Simulation summary

| Formula | Space group | Case | Theory | Formation energy per atom [eV per atom] | measured |
|---|---|---|---|---|---|
| Rb₂CN₂ | #12 | - | r2SCAN+rVV10 | -0.60 | - |
| Ba₂PbBi₂ | #71 | - | r2SCAN+rVV10 | -0.89 | - |
| SrCu₂Sb₂ | #129 | - | r2SCAN+rVV10 | -0.51 | - |
| Gd₂W₂O₉ | #14 | - | DFT (r2SCAN) | -2.98 | formation enthalpy -3795 kJ/mol (298 K) |
| luzonite-type In₀.₂₅Ga₀.₇₅N | - | - | r2SCANh | -0.47 | - |
| Sc₃RhSi₃ | #62 | - | DFT (r2SCAN) | -1.01 | - |
| Ti₂Nb₃C₅ | #71 | - | DFT (r2SCAN) | -0.81 | - |
| La₃CoGe₃ | #12 | - | DFT (r2SCAN) | -0.76 | - |
| La₂InN | #63 | - | DFT (r2SCAN) | -1.07 | - |
| LuBi₂₃Ge₂O₄₀ | #1 | - | r2SCANh | -1.41 | - |
| La₂Ni₂Cu | #71 | - | r2SCAN+rVV10 | -0.24 | - |
| BaOTe | #129 | NM calculation | DFT (r2SCAN) | -1.73 | - |
| CuAlSeS | #24 | - | DFT (r2SCAN) | -0.85 | - |
| ZnSnAsP | #24 | - | DFT (r2SCAN) | -0.26 | - |
| La2Rh6P | Fm-3m | - | DFT (r2SCAN) | -0.79 | - |
| ZrTi₇Sn₁₆O₃₂ | #23 | - | r2SCANh | -2.22 | - |